We ran BEEF-vdW on Fe₂CoNi₂Ir₇ (Cmmm, orthorhombic) (m/n superlattice, m = 1, n = 1) and found that its net magnetization is 0.47 μ_B/atom. We ran SevenNet-l3i5 (machine-learned potential) on Zr₂MnZn (P4/mmm, tetragonal) and found that its formation energy from the elements is -0.22 eV atom⁻¹. When Al2SeSBr2 (Pm) is calculated with G0W0+BSE, the 589 nm reflectivity is 12.16 % and the refractive index at 589 nm is 2.071. We ran MACE-MPA-0 (machine-learned potential) on SrFeCoP2 (I-4m2) and found that its formation energy from the elements is -0.84 eV atom⁻¹. We ran rev-vdW-DF2 on a 2D slab of MgSnSi₂O₆ and found that its formation energy from the elements is -2.47 eV atom⁻¹. When Zr2TeSe (Pmc21) is calculated with vdW-DF-cx, the calculated E_g is 0.00 eV. When WC-type TaC (P6̄m2, hexagonal) is calculated with r2SCAN, the formation energy from the elements is -0.28 eV atom⁻¹. Measurements on TaC (Fm-3m) find a formation enthalpy of -35 kcal/mol (298 K). We ran r2SCAN on MnCu₄ZnAl₂ (P4/mmm, tetragonal) and found that its electronic density of states near the Fermi level (within about 0.4 eV) is 0.322 states/eV per atom, its spin polarization around the Fermi energy is -21.03 % and its largest on-site spin moment is 3.592 Bohr magnetons. When a 2D slab of Ni₂SnTe₂ is calculated with rev-vdW-DF2, the electronic density of states near the Fermi level (within about 0.2 eV) is 0.543 states/eV per atom. When MoNi3Cu2Pd2 (Pm) (2 + 2 superlattice) is calculated with r2SCAN, the formation energy from the elements is 0.11 eV atom⁻¹. When Co₃Al (Fm3̄m, cubic) is calculated with PBEsol, the mean atomic volume is 11.1 Å3/atom. We ran MACE-MPA-0 (machine-learned potential) on CuAgSc₂S₄ (I4̄, tetragonal) (m/n superlattice, m = 1, n = 1) and found that its modulus of rigidity (Hill average) is 10.22 GPa, its VRH Young's modulus is 28.97 GPa, its highest Γ-point phonon frequency of the simulation cell is 324.2 cm^-1, its Voigt-Reuss-Hill Poisson ratio ν_VRH is 0.418, its polycrystalline P-wave velocity is 4.538 km/s and its shear sound speed (polycrystalline) is 1.703 km/s.